Compound, Symmetry, Method, E_f [eV/atom]
LiBiF4, I41/amd, r²SCAN, -2.70
LaAs2P, Pm, GGA-PBEsol, -0.79
LiCuZnSnS2Se2, P1, GGA-PBEsol, -0.63
Mg2PH, R-3m, GGA-PBEsol, -0.42